DFT-r2SCAN predicts that Al3Ge2Y3Zn (space group P-62m, hexagonal) has a perceptual lightness L* of 79, an a* of 1, a yellowness (b*) of -2 and a chroma C* of 2.

HSE06 with spin–orbit coupling predicts that rock-salt LaP (space group Fm-3m, cubic) has a density of states effective mass for electrons of 0.45 m₀, a Nc at 300 K of 7.6e+18 per cm³, a hole effective mass of 0.33 m₀, a density-of-states mass md* for holes of 0.54 m₀ and an effective density of states at the valence band edge at 300 K of 9.9e+18 per cm³.

r2SCAN+rVV10 gives CsSbSiS4 (space group P21/m) a number of electrons in occupied 3p states per S atom of 4.7 and a barycentre of the filled part of the S 3p band referenced to the valence band edge Ev of -2.29 eV.

r2SCAN+rVV10 gives I6NbRb2 (space group C2/m, monoclinic) a magnitude of CQ(Nb) of 83.3 MHz and a highest-frequency Nb NQR line of 13.9 MHz.

r2SCAN+rVV10 predicts that Ag2S4W (space group P-42m, tetragonal) has an ab-plane effective electron mass of 1.8 m₀ and an electron effective mass along [001] of 0.83 m₀.

DFT-r2SCAN predicts that InLa3 (space group P6_3/mmc, hexagonal) has a perceptual lightness L* of 83, an a* of 0.00, a yellowness (b*) of 3 and a chroma C* of 3.

DFT-r2SCAN predicts that Cu5Zn12Zr2 (space group R-3m, rhombohedral) has a compression modulus of 123 GPa.

DFT-r2SCAN gives BaCsO4Pu (space group I4mm, tetragonal) a magnitude of ms(Pu) with SOC of 2.55 μB.

r2SCAN shifted to the HSE06 gap predicts that CaAlCmO4 (space group I4mm, tetragonal) has a direct optical absorption onset E_onset at 1 μm⁻¹ of 5.02 eV, a calculated onset energy in excess of the band gap Eg of 0.26 eV, a direct optical absorption onset E_onset at 10 μm⁻¹ of 5.65 eV, a direct absorption coefficient at 589 nm of 0.00 per μm and a theoretical maximum power conversion efficiency of a 0.5 μm thick solar cell from direct absorption of 0.0 %.

DFT-r2SCAN gives Cs2O8W (space group P2_1/c, monoclinic) an electron effective mass at 3° from the a axis of 12 m₀ and an electron m* (∥ b) of 18 m₀.

DFT-r2SCAN gives Ga12MgY4 (space group Im-3m, cubic) a volume of 19 Å^3/atom.

r2SCAN+rVV10 predicts that CaPb5Te6 (space group C2/m) has a mean atoms-in-molecules (AIM) basin volume for Ca of 15.2 Å^3, a mean atoms-in-molecules (AIM) basin volume for Pb of 27.5 Å^3 and a mean atoms-in-molecules (AIM) basin volume for Te of 42.4 Å^3.

r2SCAN+rVV10 predicts that C16H19OP (space group P2_1, monoclinic) has a mean atoms-in-molecules (AIM) basin volume for C of 11.1 Å^3, a mean atoms-in-molecules (AIM) basin volume for H of 6.5 Å^3, a mean atoms-in-molecules (AIM) basin volume for P of 5.3 Å^3 and a mean atoms-in-molecules (AIM) basin volume for O of 17.6 Å^3.

DFT-r2SCAN predicts that LuO4Pu (space group P4/mmm, tetragonal) has a magnetic moment per atom of 0.5 μB/atom.

r2SCAN+rVV10 predicts that Li4Sm3TbTe8 (space group R-3m, rhombohedral) has a formation enthalpy of -1.5 eV per atom.

DFT-r2SCAN predicts that HfNi9Ti2 (space group P4/mmm, tetragonal) has a resistivity–mean free path product along the worst axis of 69.4 ×10⁻¹⁶ Ω m².

DFT-HSE06 gives RbS3YZn (space group Cmcm, orthorhombic) a calculated minimum vertical gap between the valence and conduction bands of 3.75 eV and a calculated E_gap with SO coupling of 3.63 eV.

DFT-r2SCAN predicts that MoTa3Zn8 (space group P3m1, trigonal) has a resistivity–mean free path product along the worst axis of 26.1 ×10⁻¹⁶ Ω m².

r2SCAN+rVV10 gives Bi5Mg7 (space group C2/m, monoclinic) a Bader partial charge averaged over Mg sites of 1.52 e and a Bader partial charge averaged over Bi sites of -2.12 e.

DFT-r2SCAN predicts that Pd9ZnZr2 (space group P4/mmm, tetragonal) has a resistivity–mean free path product along the worst axis of 37.2 ×10⁻¹⁶ Ω m².

DFT-r2SCAN predicts that BrCs4O12 (space group Im-3, cubic) has a volume of 23 Å^3/atom.

DFT-r2SCAN gives CaPd12Bi3 (space group P4/mmm) a number of electrons in occupied 4d states per Pd atom of 9.4, a band center ε_4d − EF of occupied Pd states of -2.76 eV, a number of electrons in occupied 6s states per Bi atom of 1.7, a band center ε_6s − EF of occupied Bi states of -11.44 eV, a number of electrons in occupied 6p states per Bi atom of 2.9 and a band center ε_6p − EF of occupied Bi states of -4.75 eV.

DFT-r2SCAN gives AlCuMn2 (space group P4mm, tetragonal) an unscreened plasma frequency of 4.07 eV, an rms electron group velocity at EF of 4.63 ×10⁵ m/s, a ρ0 × λ of 15.1 ×10⁻¹⁶ Ω m², a smallest principal plasma frequency of 3.47 eV, a max. plasma freq. of 4.34 eV and a ρ × λ (best axis) of 14.6 ×10⁻¹⁶ Ω m².

DFT-r2SCAN gives BiGaHfO5 (space group C2/c) a hydrostatic bulk modulus of 109 GPa.